[r2SCAN meta-GGA] Zn₂AuHf (P4/mmm): energy of formation = -0.26 eV per atom